First-principles data

[rev-vdW-DF2] single Os adatom on bare Ti-terminated TiN(111) (remark: the program warned about an electronic state): distance to the nearest Ti atom (at its lowest site) = 2.40 Å, height above the clean surface's outermost atom (at its lowest site) = 1.79 Å, Bader charge (at its lowest site) = -1.21 e, magnitude of its Hirshfeld spin moment (at its lowest site) = 0.05 μB